DFT results

Formula	Space group	Functional	Remark	Enthalpy of mixing ΔH_mix from the P3̄m1 end members SnS₂ and PtS₂ [meV per atom]
Pt1 S8 Sn3	P3̄m1	DFT-LDA	doubtful: it includes the strain energy of another functional's geometry	-20.07